According to PBE0-D3(BJ) on r2SCAN+rVV10 geometries, the reaction C=C + HF → C(F)-CH of one molecule with one C=C bond in hydrogenated amorphous carbon (a-C:H) with 36% H (modelled as C96H54) (at one 1.35 Å bond picked for a low transition state, with the attacked C bonded to 3 C, and the double bond's other C to 3 C at angles of 109° and 115° to the bond) (remark: barely checked against measurements; the glass is a bond-switching model; probably about 0.2 eV too low, to judge by coupled cluster on molecules) has a transition-state energy relative to the gas-phase molecule and pristine glass of 0.96 eV and an activation energy E$_{a}$ from the lowest-energy pre-reaction state at the bond of 1.31 eV.
According to r2SCAN+rVV10, the band of the antisymmetric P-H stretch of PH2 bonded to Ge (one mode per cell) at the reacting site after the step PH3(g) → PH2* + H* (at two bonded surface atoms (bare Ge and bare Ge)) on Ge(110) covered with hydrogen except at the reacting site (A$_{cell}$ = 1.4 nm²) (remark: not checked against measurements; this method's intensities are noisy on Si and Ge, and weak ones by twofold or more; the product may have lower forms) has an integrated IR absorption intensity per cell, polarised along the surface normal of 0.0 km/mol.